DFT results

Task: estimate the r²SCAN result for Ti3P (space group P42/n).
Answer: volume 15.4 Å³/atom

Q: What does PBEsol give for GaPb2Sb(001) (space group I-42d)?
A: The surface energy is 0.38 J/m2.

Task: estimate the r²SCAN result for MnCo8 (space group I4/mmm).
Answer: energy of formation -0.01 eV/atom

Q: What does DD-r2SCANH with spin-orbit coupling give for Li3BiSiO5 (space group Pna21)?
A: The excess of the least direct gap over the band gap by DD-r2SCANH is 0.00 eV.